Crystal & Symmetry & System & Functional & Average volume per atom [A^3/atom] \\
\hline
CsAuHgTeSe & No. 51 & superlattice, 2/2 stacking & DFT (r2SCAN) & 35.1 \\